First-principles data

Formula	Space group	Case	Theory	Remark	Result
cubic TaAgCu$_4$	F$\bar{4}$3m	-	r2SCAN	without LO-TO splitting	top zone-centre optical mode 366 cm⁻¹
Al2Sn4O11	P-1	-	rVV10	-	calculated bandgap energy 1.4 eV
half-Heusler TiIrAs	-	biaxially strained by +0.5% in the (001) plane	PBEsol	-	elastic strain energy 0.535 meV atom⁻¹; mean biaxial stress (tension positive) 1.063 GPa
orthorhombic SnGe$_5$Si$_2$	Cmm2	-	HSE06	-	volume 24 Å³ per atom
tetragonal Al$_2$PAs	P$\bar{4}$m2	-	PBE0-1/3	-	calculated direct band gap 3.315 eV
monoclinic Hf$_2$ZrSSe$_5$	Cm	biaxially strained by +1% in the (001) plane	HSE06+D3	without LO-TO splitting	top zone-centre optical mode 293 cm⁻¹
monoclinic Al$_2$NP	Cm	-	PET-OMAD-S (machine-learned potential)	-	formation enthalpy -0.8 eV per atom
tetragonal KAgCl$_2$	P$\bar{4}$m2	-	PET-MAD-S 1.6 (machine-learned potential)	doubtful	volume 27 Å³ per atom
rhombohedral SrSnTe$_2$	R$\bar{3}$m	-	PBEsol	without LO-TO splitting	top zone-centre optical mode 134 cm⁻¹
In4P3As	P3m1	+2.4% uniaxial strain along [0001], other dimensions held	r2SCAN	without LO-TO splitting	top zone-centre optical mode 319 cm⁻¹
ScGa4AlP6	P3m1	-	HSE06	-	average electron effective mass 1.48 m_0
tetragonal SrGa$_3$Si	I4mm	fixed SrAl$_3$Si cell	r2SCAN	-	ρ$_{ph}$(300 K) in the ab plane 16.62 uOhm cm; phonon-limited resistivity along the c axis at 300 K 79.01 uOhm cm; λ$_{ep}$ 0.486; electronic mean free path at T = 300 K 8.976 nm